Q: What does r2SCAN+D3(BJ)-ATM give for the (11-20) surface plane of HfZrNb2N4 [P3m1] (d_slab = 6.1 Å)?
A: The surface energy is 2.77 J/m².

Task: estimate the N12 result for the (10-10) surface plane of ThPtIn [P-62m] (d_slab = 6.5 Å) (remark: doubtful: it includes the strain energy of another functional's geometry).
Answer: surface energy 1.62 J/m²